DFT results

HSE06+D3(BJ) run on triclinic C7H6FN3O4S2 [P1, #1] finished: calculated band-gap energy = 4.58 eV
DD-r2SCANH run on monoclinic Sr2SnH8 [C2/m, #12], (001) biaxial strain, ε∥ = +2%, ε⊥ = 0 finished: calculated band-gap energy = 3.97 eV